DFT results

Cd2Ga8SSb8Te (Pm)
functional: HSE06
enthalpy of mixing ΔH_mix from the R3m end members CdGa4Sb4S and CdGa4Sb4Te: 0.255 meV atom⁻¹